- two-atom system of uncharged Mg and V in free space, lowest electronic state found, unrestricted calculation: scalar-relativistic r²SCAN N↑ − N↓ at 0.45 Å separation 1, N↑ − N↓ at 0.5 Å separation 1, N↑ − N↓ at 0.6 Å separation 1, N↑ − N↓ at 0.7 Å separation 1, N↑ − N↓ at 0.8 Å separation 1, N↑ − N↓ at 0.9 Å separation 3
- reaction Ru(tmm)(CO)3* → Ru(tmm)(CO)2* + CO* on Ru(10-11), tmm: trimethylenemethane: RPBE//rev-vdW-DF2 (remark: this method puts whole depositions too far uphill) energy change of the surface reaction, each species adsorbed on its own -0.72 eV
- single copper atom on the (110) face of tantalum: transition-state theory on PBEsol with r²SCAN+rVV10's prefactor (remark: the same calculation in r2SCAN+rVV10 missed its lab check on barriers) jump rate per path along the easiest diffusion direction at 25 °C 2e+06 s⁻¹, jump rate per path along the easiest diffusion direction at 100 °C 2.9e+07 s⁻¹, jump rate per path along the easiest diffusion direction at 250 °C 6.1e+08 s⁻¹, jump rate per path along the easiest diffusion direction at 400 °C 3.3e+09 s⁻¹
- reaction H2* → 2 H* on Ir(111) precovered with 2.5 (MeCp) per nm², surface cell area 1.61 nm²: r²SCAN+rVV10//rev-vdW-DF2 (remark: the same calculation in rev-vdW-DF2 missed its lab check on clean surfaces' barriers; the saddle is mainly another motion than the bond's breaking) activation energy (E$_{a}$) relative to the adsorbed reactant state 0.26 eV, reverse activation barrier from the separately adsorbed products 1.34 eV, TS energy vs. gas-phase reactant 0.19 eV
- Au adatom on free-standing monolayer SnS (puckered): HSE (remark: such values missed their lab check) ε(0/+) − E$_{v}$ 1.15 eV, E$_{c}$ − ε(0/+) 1.08 eV, (+1/0) charge transition level relative to the vacuum level -4.06 eV, ε(−/0) − E$_{v}$ 1.31 eV, E$_{c}$ − ε(−/0) 0.92 eV, (0/-1) charge transition level relative to the vacuum level -3.90 eV
- aqueous [Y(C3H2O4)(H2O)5]⁺, capped trigonal prismatic, singlet, ligand bound by 2 carboxyl O; ligand, in any protonation state: malonate: B3LYP-D4/C-PCM with no outer waters distance from the most positive H to its bonded O atom 0.971 Å, zero-point energy 453.3 kJ/mol, Y coordination number 7
- AbbA-BccB-CaaC-stacked 3-layer InSe, stacking listed bottom to top, anions in uppercase: optB86b-vdW (remark: not checked against measurements) lattice constant a (taken from the isolated layer and kept fixed) 4.022 Å, interlayer E$_{bind}$ (per interface) 18.84 meV/Å², potential step (top vacuum minus bottom vacuum) -16.7 mV, out-of-plane 2D polarisation (positive upwards) -0.148 pC/m
- monoclinic HfO$_{2}$ in P2$_{1}$/c, Si-Ti pair ($\mathrm{Si_{Hf}}$–$\mathrm{Ti_{Hf}}$), charge 0, C1 symmetry, local vibrational mode: the 2nd highest of 2, mainly a stretch of O-Si: HSE06 at r²SCAN's lattice (remark: its lab check passed, but had no case like this; may lie within the host's longitudinal optical band) harmonic frequency 866 1/cm